CN$_{2}$NbTi$_{2}$ (P$\bar{3}$m1)
functional: optB88-vdW
density of states within about 0.2 eV of the Fermi level: 0.377 states/eV per atom

AlO$_{3}$Sc (C2/m)
functional: SevenNet-l3i5 (machine-learned potential)
lowest optical phonon at the zone centre (negative if imaginary): 110.3 cm⁻¹

HfO$_{6}$SnSr$_{2}$ (I4/m), (100) slab, 11.3 Å film
functional: LDA
surface energy: 1.44 J/m²

In2AlSb2As (Imm2), (010) surface, 6.6 Å film
functional: r2SCAN
electron affinity: 4.52 eV

HfSiV (P4/nmm)
functional: r2SCAN
volume: 15.8 Å³ per atom

antifluorite Br$_{6}$K$_{2}$Pt, (111) slab, 11.5 Å film
functional: SCAN
ionization potential: 6.54 eV

beta-Ge3N4 (P63/m), (0001) surface, 7.7 Å film
functional: revPBE
remark: doubtful: it includes the strain energy of another functional's geometry
surface energy: 1.81 J/m²

CdI2-type PtSe$_{2}$, ultrathin sheet, 2 layers
functional: LDA
electron affinity: 4.89 eV